DFT results

Task: estimate the DFT-HSE06 result for Ba2N2At (C2/c, monoclinic).
Answer: N(E) within ~0.2 eV of E_F 0.192 states/eV per atom